DFT results

[DFT-r2SCAN] RbSc4FeIrTe2 (P4/mmm, #123): mass per unit volume = 5.45 g cm⁻³, energy relative to competing phases = 55 meV/atom, atomization energy per atom = 4.62 eV per atom, density of states at the Fermi level = 0.47 per eV per atom
[r2SCAN+U] La2Mg12O15 (P-4m2): mass per unit volume = 4.16 g cm⁻³
[DFT-r2SCAN] C15 TiFe2: mass per unit volume = 6.66 g cm⁻³, energy relative to competing phases = -64 meV/atom, atomization energy per atom = 4.89 eV per atom, density of states at the Fermi level = 0.70 per eV per atom
[DFT-r2SCAN] Li2Hf3Te7 (R3, #146): mass per unit volume = 6.68 g cm⁻³, energy relative to competing phases = 34 meV/atom, atomization energy per atom = 4.19 eV per atom
[r2SCAN+U] MnHf(BO3)2 (R-3, #148): mass per unit volume = 5.65 g cm⁻³, energy relative to competing phases = -1 meV/atom
[DFT-r2SCAN] Mg2HfZr4TiN8 (C2/m, #12): mass per unit volume = 6.92 g cm⁻³, energy relative to competing phases = 23 meV/atom, atomization energy per atom = 6.51 eV per atom, density of states at the Fermi level = 0.18 per eV per atom
[r2SCAN+U] BaCuO2 (P42/mmc, #131): mass per unit volume = 6.40 g cm⁻³, energy relative to competing phases = 29 meV/atom
[DFT-r2SCAN] Nb5Te4 (I4/m, #87): mass per unit volume = 8.11 g cm⁻³, energy relative to competing phases = 17 meV/atom, atomization energy per atom = 5.03 eV per atom, density of states at the Fermi level = 0.57 per eV per atom